First-principles data

formula  space group  method  remark  result
InAs/Al₀.₇₅Ga₀.₂₅As₀.₄₃₇₅Sb₀.₅₆₂₅, pseudomorphic on InP(001)  -  HSE06 with spin–orbit coupling  -  conduction band offset of the second layer with respect to the first layer 1.18 eV; valence band offset of the first layer with respect to the second layer -0.0143 eV; computed Eg(first layer) 0.319 eV; computed Eg(second layer) 1.49 eV
tetragonal Zn₆P₃N  P4₂/nmc, #137  r²SCAN  -  ε_misfit on Si(001) (best match with symmetry retained) 1.2 %; minimal coincident interface area (MCIA) with Si(001) at 2% tolerance 59 Å²; lattice mismatch strain with Si(001) for the best simple match that retains symmetry 1.2 %; ε_misfit on Si(001) (best simple lattice match) 1.2 %
cubic Cu(110) contact to hexagonal LiO(112̄0)  -  r²SCAN+rVV10 with HSE06 band edges  this method failed a lab check: a barrier's change between two metals on one substrate  φBn 1.40 eV; φBp 2.96 eV
Fm-3m SrF2(111) on Fm-3m Li2S(111)  -  r²SCAN+rVV10 with HSE06 band edges  -  valence band offset of the film with respect to the substrate -4.22 eV; conduction band offset of the film with respect to the substrate 0.524 eV